According to r²SCAN, SrMoPO2 [P4/mmm] (at 4 GPa) has an average volume per atom of 15 Å³ per atom.
At the HSE level, hafnium bismuth antimonide (HfBi2Sb) [Cmc21, #36] shows an average volume per atom of 26 Å³ per atom.